{"compound": "GaCBr", "system": "sheet", "method": "PBE+D3(BJ)", "computed Eg [eV]": 0.00}
{"compound": "GaAlN2", "space_group": "P3m1", "method": "HSE06@PBE", "computed Eg [eV]": 4.22}